First-principles data

ferroelectric RbH2PO4 by DD-r2SCANH => calculated widest gap near the Fermi level 9.999 eV, calculated gap between filled and empty levels 9.999 eV
InIr2Sc in #123, Pd_Ir center, 1 in 16 by r2SCAN meta-GGA => lattice constant a 4.331 Å, lattice constant c 3.533 Å, mean distance from the doped site to its 12 nearest neighbours 2.897 Å, change in volume per atom 0.350 %